Crystal	Symmetry	System	Method	Remark	Substitution energy [eV]
HfV2MoO6	R3	Ta substituting for V (site 1 of 2), 1 in 8	MS2	doubtful: it includes the strain energy of another functional's geometry	-3.80
Nb5Te4	I4/m	Ta_Nb defect (12-fold site), 1-in-15 replacement	DFT-PBEsol	-	0.18
Ba2Se3S	P1	As_Se defect (site 2 of 3), 1-in-18 replacement	WC	doubtful: it includes the strain energy of another functional's geometry	1.31
chalcopyrite cadmium tin arsenide	-	Ga_Cd defect, 1-in-8 replacement	DFT-r2SCAN	doubtful	0.16
FePtPdCu	I-4m2	Ag_Pd defect, 1-in-8 replacement	DFT-PBEsol	-	0.81
ZrNb5C5	P-1	Hf_Nb defect (site 2 of 3), 1-in-15 replacement	DFT-PBEsol	-	-0.47
TiSn3S6Se2	C2	I_Se defect, 1-in-4 replacement	DFT-PBEsol	-	-0.48
Ca2Pt3PdGe4	C222	Sb_Ge defect (site 2 of 3), 1-in-12 replacement	SevenNet-l3i5 (machine-learned potential)	-	0.32
AgCu2Al5	Cm	Ge_Al defect (next to 3 Ag, 5 Al and 5 Cu), 1-in-15 replacement	PET-OMAD-S (machine-learned potential)	-	0.53
Ti2AlN MAX phase	-	P_N defect, 1-in-8 replacement	DFT (LDA)	doubtful: it includes the strain energy of another functional's geometry	4.17
Ba2PtSi	Amm2	Sr_Ba defect (next to 6 Ba, 3 Pt and 4 Si), 1-in-16 replacement	DFT (LDA)	doubtful: it includes the strain energy of another functional's geometry	-0.04
Ti3Ni4	R-3	Rh substituting for Ti, 1 in 12	DFT (LDA)	doubtful: it includes the strain energy of another functional's geometry	0.25
RbKAuP	P21/m	Zn substituting for Au, 1 in 8	PET-MAD-S 1.6 (machine-learned potential)	-	0.43
CrCo7	Fm-3m	Mn_Cr defect, 1-in-4 replacement	SevenNet-l3i5 (machine-learned potential)	-	-0.01
Ga5As3Se3	Pmm2	Te substituting for As (site 1 of 2), 1 in 12	MACE-MPA-0 (machine-learned potential)	-	0.22
Hg5ZnS3Se3	P3m1	P_Se defect (site 1 of 3), 1-in-9 replacement	DFT-HSE06	-	1.50
Al8As5Sb3	P1	Te_Sb defect (site 3 of 3), 1-in-6 replacement	SevenNet-l3i5 (machine-learned potential)	-	-0.36
rhombohedral bismuth ferrite	R3c	K_Bi defect, 1-in-8 replacement	DFT-PBEsol	-	-0.66
Tl4ZrS4	C2/m	P_S defect (2-fold site), 1-in-12 replacement	DFT-r2SCAN	doubtful: it includes the strain energy of another functional's geometry	2.57
HfGe2SiO8	C2/m	Sn_Ge defect, 1-in-4 replacement	DFT-r2SCAN	-	0.15
fergusonite yttrium niobate	-	As_Nb defect, 1-in-4 replacement	TPSS	doubtful: it includes the strain energy of another functional's geometry	4.41
Na3HgF6	R3	Au substituting for Hg, 1 in 4	DFT-r2SCAN	-	-0.73
Co2AlSi2	P-3m1	substitutional vanadium impurity at the Al site, 1-in-6 replacement	DFT-PBEsol	-	0.74
Sc4RhPd2Ga	R-3m	Cu substituting for Pd, 1 in 8	r2SCAN+SOC	-	1.15